Computed values

## wurtzite gallium nitride, Sn dopant on a Ga site adjacent to a Ca dopant on a Ga site, charge +1, spin 1/2, about C1 symmetry, nucleus: N with 3 Ga at 1.95 to 1.99 Å and 1 Ca at 2.24 Å, with the most spin
r2SCAN on HSE06 geometries results
e²Qq/h (¹⁴N): 2.67 MHz
integrated spin magnetization in the atom's Voronoi volume: 0.636 electrons

## the reaction CH3CH2CH2N(CH3)CH3* → CH3CHCH2N(CH3)CH3* + H* on Al/Cu-terminated θ-CuAl2(101)
RPBE//rev-vdW-DF2 results
forward barrier Ea,fwd, referenced to the adsorbed reactant: 1.81 eV
ETS − E(gas-phase reactant): 1.69 eV

## ordered Hf0.5Zr0.5O2 (No. 7), S dopant on an O site, polar orthorhombic phase, Hf and Zr in alternate (001) planes, charge +1, spin 1/2, on the O site with 2 Hf and 1 Zr at a mean 2.11 Å, about C1 symmetry, nucleus: O with 2 Zr at 2.05 to 2.14 Å and 1 Hf at 2.14 Å, 3.02 Å from the atom with the most spin
HSE06 results
remark: this charge is never the stable one
integrated p spin density inside the atomic PAW sphere: 0.015 electrons

## dissociation of adsorbed SiH3CH3 into adsorbed SiH2CH3 and H on the Co-covered, Si-terminated CoSi2(111) surface (5.4 Co nm⁻²), lateral cell area: 1.12 nm²
harmonic transition-state theory on RPBE//rev-vdW-DF2 results
remark: the saddle has no imaginary mode on a rigid slab
log10(k_rev/s⁻¹) at 300 °C, per site at unit coverages: 8.5
log10 of the reactive sticking coefficient at 300 °C: 0.0

## bare ZrN(100), ordered monolayer of the phosphonic acid C4H11O3P (R-PO(OH)2 → RPO3H* + ½ H2, R = butyl), 3.18 molecules per nm², 1 per cell
BEEF-vdW on rev-vdW-DF2 geometries results
remark: this kind of calculation missed its lab check; such changes were mostly too negative
WF shift vs. uncoated substrate: 0.28 eV

## Mo(110) + 0.5 ML O (3-fold hollow, 2×1), one impact of a neutral 25 eV Xe atom, θ = 0°, aim point 0.1 Å from the topmost Mo atom, impact parameters 1.77 Å to O at 1.1 Å above the top and 1.78 Å to O at 1.1 Å above the top, T = 0 K, at peak force on the projectile
PBEsol on r2SCAN geometries results
remark: not checked against measurements; one trajectory, not a mean
potential energy referenced to the undisturbed surface and a distant projectile: 11.88 eV

## Mo(PF3)6 on Si-terminated tetragonal MoSi2(112) with 2.4 preadsorbed H atoms per nm², lateral cell area: 1.65 nm²
rev-vdW-DF2 results
remark: this method missed its lab check on clean surfaces
surface binding energy of the adsorbate, Eb (negative if bound): -0.55 eV
ΔE_ads relative to the clean surface (positive = weaker adsorption): -0.03 eV

## Bi-substituted 4H-SiC (P63mc, dopant concentration 3.8×10²⁰ cm⁻³, 0.781% of C positions), periodic array of neutral dopants, hexagonal site next to 4 Si, undoped r2SCAN lattice, site symmetry 3m
r2SCAN results
remark: not checked against measurements; another form is close in energy, and other methods may prefer it
mean bond distance between the bismuth atom and its first neighbours: 2.353 Å
minimum nearest-neighbor bond length d_min of Bi: 2.351 Å
longest bond length around Bi: 2.359 Å
displacement Δr of Bi relative to the host lattice site: 0.01 Å
magnetic moment per dopant atom: 0.45 Bohr magnetons
⟨dNN⟩ of the replaced atom in the pure host: 1.886 Å

## cubic Y2O3 (Ia-3), Cu on Y's site, on the Y site with 6 O neighbours at a mean 2.28 Å, net spin 1 μB at charge +1 and 2 μB at charge 0, in a metastable form at charge 0
DD-r2SCAN results
remark: the host also self-traps holes; such barriers missed their lab check, and real ones can be far lower
Marcus-theory energy barrier to hole capture, initial charge 0: 0.01 eV

## amorphous ternary oxide containing indium and gallium in a mole ratio of 2 to 1, O atom (neighbours Ga at 1.88 Å (which has 5 O), Ga at 1.98 Å (6 O), In at 2.18 Å (5 O), In at 2.50 Å (4 O); 2.75 Å from the defect) at an O vacancy (charge 0; the missing O was bonded to 4 In; nearest metals In at 1.6 Å, In at 2.2 Å, In at 2.2 Å, In at 2.6 Å and In at 3.6 Å), spectrum broadened by 1 eV, photon energies calibrated using the experimental ZnO peak
r2SCAN with half a core hole results
remark: not checked against measurements; a learned potential made the glass
σ_peak (O K-edge absorption, 1st of 2 peaks): 1.05 Mb
maximum cross-section σ_max of O K-edge absorption peak 2 of 2: 0.97 Mb

## bulk crystalline ZrF4 (C2/c), etch reaction ZrF4(s) + 2 PEt3(g) → ZrF4(PEt3)2(g)
rev-vdW-DF2//r2SCAN+rVV10 results
remark: only r2SCAN+rVV10 has a lab check's verdict
overall energy of reaction per atom etched: 0.30 eV

## Hf(cyclo[CCHCHCHCH])CpCl2 adsorbed on Hf/N-terminated HfN(100)
r2SCAN+rVV10//rev-vdW-DF2 results
remark: the same calculation in rev-vdW-DF2 missed its lab check
formation energy referenced to solid Hf and gas-phase CH4, HCl and H2: 4.04 eV